Calculated properties

compound  case  theory  remark  est. post-escape outward K.E. of AlF (recoil energy 9.413 eV) [eV]  est. post-escape outward K.E. of AlF (recoil energy 9.872 eV) [eV]
clean Al(111) surface after addition of 7.3 F/nm²  recoil ejection of AlF from the surface, whole AlF group kicked along the outward surface normal, 3 Al–F bonds to the surface, group's Al atom 1.58 Å below the topmost atom, 0.83 nm² cell, 0 K  r²SCAN molecular dynamics  not checked against measurements  0.48  1.48